Simulation summary

1. ordered SbP1.25As0.75Ga (Cm): r²SCAN+D3(BJ) calculated band gap 0.00 eV
2. Ba2O6RuSn (P4/mmm): r²SCAN (remark: doubtful) magnetic moment 0.20 μB per atom
3. PtPd2NiSi4 (Pm), +3.38% shear strain between [001] and [010]: GGA-PBEsol density of states within about 0.4 eV of the Fermi level 0.284 states/eV per atom, energy relative to the unstrained cell 4.755 meV/atom, shear stress 3.229 GPa
4. ordered InTe0.5Se0.25S0.25 (P3m1), (0001) biaxial strain, ε = -3%: PBE0 calculated band gap 1.64 eV
5. O2Ti-II (Pbcn), (010) biaxial strain, ε = -3%: GGA-PBE lowest optical phonon at the zone centre (negative if imaginary) 152.9 cm⁻¹, mean electronic relative permittivity 7.245, long-wavelength refractive index (mean over directions) 2.692; vs experiment: unstrained O2Ti (phase not stated): refractive index 2.555 (single crystal, at 690.7 nm, 298 K); unstrained O2Ti (rutile, P42/mnm): electronic permittivity 7.37 (weighted mean over directions)
6. Ba3O9SnTi2 (P4/mmm), (100) biaxial strain, ε = +0.5%: CHGNet 0.3.0 (machine-learned potential) volume 13.8 Å³ per atom
7. La2LuNbO7 (Ama2): GGA-PBE (remark: doubtful: it includes the strain energy of another functional's geometry) formation energy -3.24 eV per atom
8. ZrO2 (P42/nmc), -0.8% uniaxial strain along [100]: rSCAN calculated band gap 4.65 eV; vs experiment: unstrained ZrO2 (tetragonal, P42/nmc): band gap 5.8 eV
9. ordered Ga0.75Al0.25P0.75As0.25 (R3m), (11-20) biaxial strain, ε = -3%: GGA-PBEsol volume 19.9 Å³ per atom
10. Cu2HgSiTe4 (Aem2): PET-OMat-S+D3(BJ) (machine-learned potential) shear modulus (Hill average) 18.93 GPa, Young's modulus (Hill average) 50.87 GPa, highest zone-centre vibration of the computed cell 332.8 cm⁻¹, energy relative to the I-42m order 23.18 meV/atom, Poisson's ratio (Hill average) 0.344, longitudinal speed of sound in a polycrystal 3.485 km/s
11. ordered Sn0.125Ge0.125Si0.75 (P-42m), external pressure of 0.5 GPa: GGA-PBE (remark: without LO-TO splitting) highest zone-center phonon 461 cm⁻¹
12. Fe4Ni3 (Immm), (001) biaxial strain, ε = -1.2%: GGA-PBEsol volume 10.7 Å³ per atom
13. I2Sn, sheet, at the lattice parameters of GeI2: PBE0@PBE calculated smallest direct gap 3.901 eV
14. AgBiP2Te6, sheet: PW91 (remark: doubtful) ionization energy 5.30 eV
15. InSe, sheet: LDA ionization energy 6.21 eV
16. Pb2STe2Zn (P3m1): MACE-MPA-0+D3(BJ) (machine-learned potential) volume 34.1 Å³ per atom
17. N2NbV (P3m1), external pressure of 10 GPa: GGA-PBEsol density of states within about 0.4 eV of the Fermi level 0.535 states/eV per atom
18. ordered GaTe0.25Se0.25S0.5 (P3m1): HSE06@PBE calculated band gap 0.86 eV
19. Fe2Ni3Pt3 (Cmmm), external pressure of 20 GPa: r²SCAN magnetic moment 1.28 μB per atom
20. FeMnNi2 (P3m1), on the lattice of FePtNi2: GGA-PBE density of states within about 0.2 eV of the Fermi level 0.871 states/eV per atom, mean Fermi velocity 2.870 10⁵ m/s, spin polarisation near the Fermi level -45.57 %, largest spin moment on one atom 3.203 μB, Drude plasma energy (mean over directions) 4.783 eV, Drude plasma energy (in the basal plane) 5.132 eV
21. BeO (P4_2/mnm), (001) biaxial strain, ε = +2%: PBEsol+D3 energy relative to the unstrained cell 6.046 meV/atom, mean in-plane stress, positive in tension 6.938 GPa
22. α-AlCe3: GGA-PBEsol density of states within about 0.2 eV of the Fermi level 3.447 states/eV per atom, spin polarisation near the Fermi level 27.95 %, largest spin moment on one atom 0.354 μB
23. CSi5 (Imm2), external pressure of 2 GPa: LDA density of states within about 0.2 eV of the Fermi level 0.082 states/eV per atom
24. MnPd9Pt2 (P-3m1): GGA-PBE largest spin moment on one atom 3.830 μB